First-principles data

[r2SCAN meta-GGA] amorphous InGaZnO4, Zn atom (bonded to 5 O; to 4 O without the defect; 3.28 Å from the defect) at interstitial H (charge -1; as H on metal; nearest metals In at 1.9 Å, In at 2.0 Å, Zn at 3.3 Å, Zn at 3.3 Å and Ga at 3.3 Å) (remark: not checked against measurements; a learned potential made the glass; usually not the lowest form at this charge; without the cell's charged background, about 0.2 eV higher per unit of positive charge; with the core hole its sign may differ): initial-state Zn 1s core-level binding energy shift relative to the Zn average in the defect-free film = -0.10 eV, change in the atom's initial-state Zn 1s binding energy on introducing the defect = -0.14 eV